Calculated properties

amorphous In-Ga-Zn oxide (In:Ga:Zn = 1:2:1), metal with a share of the trapped electrons at interstitial H (charge -1; with two electrons trapped on metals); LAK ΔSCF on r2SCAN geometries (remark: not checked against measurements; a learned potential made the glass; some sites may ionize in a larger cell; most sites include a lasting rearrangement of the glass; most sites are probably less stable than at charge +1); site-to-site variation (1σ) in the Ga 2p core-level shift across the 17 sites where the atom in question is Ga: 0.36 eV; site-to-site variation (1σ) in the In 3d core-level shift across the 27 sites where the atom in question is In: 0.32 eV
amorphous In-Ga oxide (In:Ga = 1:1), nearest metal to an H on metal at interstitial H (charge -1); r2SCAN ΔSCF (remark: not checked against measurements; a learned potential made the glass; some sites include a lasting rearrangement of the glass; most sites probably have a lower form); site-to-site variation (1σ) in the Ga 2p core-level shift across the 20 sites where the atom in question is Ga: 0.22 eV; site-to-site variation (1σ) in the In 3d core-level shift across the 12 sites where the atom in question is In: 0.34 eV